{"compound": "argutite (germanium dioxide)", "system": "Os_{Ge}, total spin moment of 0 μB in the +2 charge state and 1 μB in the +1 charge state", "method": "DFT (r2SCAN)", "mass-weighted displacement ΔQ between the charge states (+2/+1) [amu^½ Å]": 0.81, "largest displacement of an atom between the charge states (+2/+1) [Å]": 0.04}
{"compound": "arsenic vacancy (V_As) in the vicinity of the HfO2/GaAs(110) interface", "system": "d = 3.1 Å from interface 1 on the GaAs side, upper GaAs (110) face contacting HfO2, 4×Ga coordination", "method": "hybrid DFT (HSE06)", "remark": "one site in one model; the defect moves or rebonds away from this site; not converged with the cell's size; this method missed its lab check; includes rebonding", "mass-weighted displacement ΔQ between the charge states (-1/-3) [amu^½ Å]": 23.5}
{"compound": "alpha-Al2O3", "space_group": "R-3c", "system": "Te on O's site, net spin 0 μB at charge +6 and 1 μB at charge +5", "method": "DFT (r2SCAN)", "remark": "it has rearranged away from the named sites; the same atoms are lower as another defect; an unsure charge correction", "mass-weighted displacement ΔQ between the charge states (+6/+5) [amu^½ Å]": 3.95, "largest displacement of an atom between the charge states (+6/+5) [Å]": 0.30}
{"compound": "GaN (gallium nitride)", "system": "Fe_{Ga}-F_{i} associate, net magnetization 3 μB (q = +1), 4 μB (q = 0), metastable geometry for q = 0", "method": "HISS", "remark": "the same atoms are lower as another defect; may be a broken-symmetry spin state; the pair isn't bound at some charges", "mass-weighted displacement ΔQ between the charge states (+1/0) [amu^½ Å]": 2.26, "largest displacement of an atom between the charge states (+1/0) [Å]": 0.31}
{"compound": "Al vacancy near the interface of pseudomorphic Al0.5Ga0.5N on GaN(0001)", "system": "3.5 Å from interface 2 into the Al0.5Ga0.5N facing the N-polar (000-1) face of GaN, bonded to 4 N", "method": "hybrid DFT (HSE06)", "remark": "one site in one model; the defect moves or rebonds away from this site; not converged with the cell's size; this method missed its lab check; includes rebonding", "mass-weighted displacement ΔQ between the charge states (+3/0) [amu^½ Å]": 11.4}
{"compound": "V_Ga near the Al2O3/In0.5Ga0.5As(110) interface", "system": "1.0 Å into the In0.5Ga0.5As from interface 1, the upper (110) face of In0.5Ga0.5As against Al2O3, site bonded to 3 As + 1 O", "method": "hybrid DFT (HSE06)", "remark": "one site in one model; one charge is only metastable; includes a wider rearrangement of the stack; the carrier is trapped on other atoms nearby; this method missed its lab check; includes rebonding", "mass-weighted displacement ΔQ between the charge states (-2/-3) [amu^½ Å]": 9.1}
{"compound": "H interstitial near the amorphous SiO2/monolayer MoS2 interface", "system": "z = 7.7 Å into a-SiO2 (z = 0 at interface 2), nearest bonded atoms 1 O at q = +1 and 1 Si at q = -1", "method": "HSE06+D3(BJ)", "remark": "one site in one model; this method missed its lab check; includes rebonding", "mass-weighted displacement ΔQ between the charge states (+1/-1) [amu^½ Å]": 12.6}
{"compound": "tetragonal strontium titanate", "space_group": "I4/mcm, no. 140", "system": "V_{Ti}, net magnetization 0 μB (q = -2), 1 μB (q = -3), metastable geometry for q = -2", "method": "DD-r2SCAN", "remark": "one charge is never the lowest (negative U); depends on the cell's size; may include a distortion of the host itself", "mass-weighted displacement ΔQ between the charge states (-2/-3) [amu^½ Å]": 5.33, "largest displacement of an atom between the charge states (-2/-3) [Å]": 0.97}
{"compound": "interstitial C atom close to the interface between Al2O3 and 4H-SiC(0001)", "system": "3.1 Å from interface 1 on the amorphous Al2O3 side, Si face (0001) of 4H-SiC, q = +2: 1 Al + 2 O bonds, q = -4: 4 Al bonds", "method": "hybrid DFT (HSE06)", "remark": "one site in one model; its depth differs with its charge; this method missed its lab check; includes rebonding", "mass-weighted displacement ΔQ between the charge states (+2/0) [amu^½ Å]": 10.1}
{"compound": "V_Si near the SiO2/4H-SiC(11-20) interface", "system": "depth 0.7 Å on the 4H-SiC side of interface 1, 3C+1O coordination", "method": "hybrid DFT (HSE06)", "remark": "one site in one model; one charge is only metastable; the defect moves or rebonds away from this site; includes a wider rearrangement of the stack; its rebonding leaves an atom further out short of a bond; this method missed its lab check; includes rebonding", "mass-weighted displacement ΔQ between the charge states (-1/-3) [amu^½ Å]": 20.4}
{"compound": "GaAs (gallium arsenide)", "system": "Pd_{Ga}, total spin moment of 2 μB in the +1 charge state and 3 μB in the 0 charge state", "method": "DFT (r2SCAN)", "remark": "the spin is unsure", "mass-weighted displacement ΔQ between the charge states (+1/0) [amu^½ Å]": 1.39, "largest displacement of an atom between the charge states (+1/0) [Å]": 0.05}
{"compound": "4H-silicon carbide", "system": "defect pair of a Cl-for-C substitution and a vanadium-for-Si substitution, on the quasi-cubic site of C and the quasi-cubic site of Si, net spin 2 μB at charge +2 and 3 μB at charge +1", "method": "DD-r2SCAN", "remark": "the spin is unsure", "mass-weighted displacement ΔQ between the charge states (+2/+1) [amu^½ Å]": 1.58, "largest displacement of an atom between the charge states (+2/+1) [Å]": 0.27}
{"compound": "vacant O site near the interface of the Hf0.5Zr0.5O2/SiO2 stack on the (001) face of Si", "system": "2.7 Å into the amorphous Hf0.5Zr0.5O2 from interface 2, the first interface of SiO2 with Hf0.5Zr0.5O2, at a site bonded to 1 Hf + 2 Zr", "method": "hybrid DFT (HSE06)", "remark": "one site in one model; a metastable level; includes a wider rearrangement of the stack; not converged with the cell's size; a lower structure may be missing; this method missed its lab check; includes rebonding", "mass-weighted displacement ΔQ between the charge states (+2/+1) [amu^½ Å]": 31.0}
{"compound": "InP (indium phosphide)", "system": "Nb_{In}, total spin moment of 1 μB in the +1 charge state and 2 μB in the 0 charge state", "method": "hybrid DFT (HSE06)", "mass-weighted displacement ΔQ between the charge states (+1/0) [amu^½ Å]": 1.41, "largest displacement of an atom between the charge states (+1/0) [Å]": 0.05}
{"compound": "diamond cubic Si", "space_group": "Fd-3m", "system": "Bi on Si's site next to S on Si's site, net spin 0 μB at charge +1 and 1 μB at charge 0", "method": "hybrid DFT (HSE06)", "remark": "it has rearranged away from the named sites", "mass-weighted displacement ΔQ between the charge states (+1/0) [amu^½ Å]": 0.57, "largest displacement of an atom between the charge states (+1/0) [Å]": 0.06}
{"compound": "H interstitial near the amorphous HfO2/monolayer MoS2 interface", "system": "z = 0.5 Å into a-HfO2 (z = 0 at interface 2), nearest bonded atoms 1 O at q = +1 and 1 Hf at q = -1", "method": "HSE06+D3(BJ)", "remark": "one site in one model; one charge is only metastable; this method missed its lab check; includes rebonding", "mass-weighted displacement ΔQ between the charge states (+1/-1) [amu^½ Å]": 10.2}
{"compound": "wurtzite ZnO", "space_group": "P63mc", "system": "Ir on Zn's site, net spin 1 μB at charge +2 and 2 μB at charge +1", "method": "hybrid DFT (HSE06)", "mass-weighted displacement ΔQ between the charge states (+2/+1) [amu^½ Å]": 3.03, "largest displacement of an atom between the charge states (+2/+1) [Å]": 0.21}
{"compound": "HfZrO4", "space_group": "Pc", "system": "vacancy of O next to interstitial H, on the O site with 1 Hf + 2 Zr neighbours at a mean 2.11 Å, net spin 1 μB at charge -2 and 0 μB at charge -3", "method": "hybrid DFT (HSE06)", "mass-weighted displacement ΔQ between the charge states (-2/-3) [amu^½ Å]": 3.98, "largest displacement of an atom between the charge states (-2/-3) [Å]": 0.37}
{"compound": "MgO", "space_group": "Fm-3m", "system": "Ni on Mg's site, net spin 1 μB at charge +1 and 2 μB at charge 0", "method": "hybrid DFT (HSE06)", "mass-weighted displacement ΔQ between the charge states (+1/0) [amu^½ Å]": 1.55, "largest displacement of an atom between the charge states (+1/0) [Å]": 0.17}
{"compound": "O vacancy near the interface of HfO2/SiO2 on Si(001) (model 2)", "system": "interface 3 (2nd SiO2/HfO2) + 0.3 Å into a-HfO2, site with 3 bonded Hf", "method": "hybrid DFT (HSE06)", "remark": "one site in one model; one charge is only metastable; the glass itself may hold the carrier; the defect moves or rebonds away from this site; not converged with the cell's size; a lower structure may be missing; this method missed its lab check; includes rebonding", "mass-weighted displacement ΔQ between the charge states (+2/0) [amu^½ Å]": 25.6}
{"compound": "β-Si3N4", "space_group": "P63/m", "system": "C on Si's site next to a vacancy of N, on the N site with 3 Si neighbours at a mean 1.74 Å, net spin 1 μB at charge -2 and 0 μB at charge -3, in a metastable form at charge -3", "method": "DFT (r2SCAN)", "remark": "the same atoms are lower as another defect", "mass-weighted displacement ΔQ between the charge states (-2/-3) [amu^½ Å]": 1.52, "largest displacement of an atom between the charge states (-2/-3) [Å]": 0.22}
{"compound": "AlN (aluminum nitride)", "system": "Ge_{Al}-V_{N} associate, net magnetization 1 μB (q = -1), 0 μB (q = -2), metastable geometry for q = -1", "method": "DFT (r2SCAN)", "remark": "one charge is never the lowest (negative U)", "mass-weighted displacement ΔQ between the charge states (-1/-2) [amu^½ Å]": 2.92, "largest displacement of an atom between the charge states (-1/-2) [Å]": 0.30}
{"compound": "GaP (gallium phosphide)", "system": "Ga_{i}, net magnetization 1 μB (q = +2), 0 μB (q = +1), metastable geometry for q = +1", "method": "hybrid DFT (HSE06)", "mass-weighted displacement ΔQ between the charge states (+2/+1) [amu^½ Å]": 0.86, "largest displacement of an atom between the charge states (+2/+1) [Å]": 0.04}
{"compound": "interstitial Ge near the interface of HfO2/SiO2 on Si0.75Ge0.25(001) strained to Si", "system": "2.3 Å into the amorphous SiO2 from interface 4, the lower (001) face of Si0.75Ge0.25 against SiO2, bonded to 3 O at charge +2, bonded to 1 H + 1 O + 1 Si at charge 0", "method": "hybrid DFT (HSE06)", "remark": "one site in one model; one charge is only metastable; the defect moves or rebonds away from this site; this method missed its lab check; includes rebonding", "mass-weighted displacement ΔQ between the charge states (+2/0) [amu^½ Å]": 21.4}
{"compound": "zinc-blende AlAs", "space_group": "F-43m", "system": "vacancy of Al, net spin 2 μB at charge -1 and 1 μB at charge -2", "method": "DD-r2SCAN", "remark": "the spin is unsure", "mass-weighted displacement ΔQ between the charge states (-1/-2) [amu^½ Å]": 3.43, "largest displacement of an atom between the charge states (-1/-2) [Å]": 0.31}
{"compound": "baddeleyite (zirconia)", "system": "C_{i}, total spin moment of 1 μB in the +1 charge state and 0 μB in the 0 charge state", "method": "DD-r2SCAN", "remark": "one charge is never the lowest (negative U)", "mass-weighted displacement ΔQ between the charge states (+1/0) [amu^½ Å]": 2.00, "largest displacement of an atom between the charge states (+1/0) [Å]": 0.25}
{"compound": "oxygen interstitial near the heterointerface of an amorphous SiO2 film on amorphous InGaZnO4", "system": "amorphous SiO2 layer, 1.8 Å away from interface 1, bonded to 2 silicon atom(s) when the charge is +2 and 2 when it is -2", "method": "hybrid DFT (HSE06)", "remark": "one site in one model; includes a wider rearrangement of the stack; the defect moves or rebonds away from this site; not converged with the cell's size; an unsure charge correction; its depth differs with its charge; this method missed its lab check; includes rebonding", "mass-weighted displacement ΔQ between the charge states (+2/0) [amu^½ Å]": 31.8}
{"compound": "alpha-quartz SiO2", "space_group": "P3221", "system": "interstitial F, net spin 0 μB at charge +1 and 1 μB at charge 0, in a metastable form at charge +1", "method": "hybrid DFT (HSE06)", "remark": "the same atoms are lower as another defect", "mass-weighted displacement ΔQ between the charge states (+1/0) [amu^½ Å]": 6.48, "largest displacement of an atom between the charge states (+1/0) [Å]": 0.83}
{"compound": "cubic boron arsenide", "system": "Bi_{B}, total spin moment of 1 μB in the +1 charge state and 0 μB in the 0 charge state", "method": "HISS", "mass-weighted displacement ΔQ between the charge states (+1/0) [amu^½ Å]": 5.63, "largest displacement of an atom between the charge states (+1/0) [Å]": 0.42}
{"compound": "CdTe (cadmium telluride)", "system": "Nb_{Cd}, total spin moment of 1 μB in the +2 charge state and 2 μB in the +1 charge state", "method": "DD-r2SCAN", "mass-weighted displacement ΔQ between the charge states (+2/+1) [amu^½ Å]": 2.98, "largest displacement of an atom between the charge states (+2/+1) [Å]": 0.08}
{"compound": "zinc-blende Si0.5Ge0.5", "system": "P_{Si}-V_{Si} associate, ordered alloy, total magnetic moment 1 μB for q = -2 and 0 μB for q = -3", "method": "DD-r2SCAN", "remark": "the same atoms are lower as another defect", "mass-weighted displacement ΔQ between the charge states (-2/-3) [amu^½ Å]": 2.53, "largest displacement of an atom between the charge states (-2/-3) [Å]": 0.12}
{"compound": "monoclinic hafnium oxide", "space_group": "P21/c, no. 14", "system": "Si_{Hf}-W_{Hf} associate, net magnetization 1 μB (q = -1), 2 μB (q = -2), metastable geometry for q = -2", "method": "DD-r2SCAN", "remark": "may be a broken-symmetry spin state", "mass-weighted displacement ΔQ between the charge states (-1/-2) [amu^½ Å]": 1.90, "largest displacement of an atom between the charge states (-1/-2) [Å]": 0.13}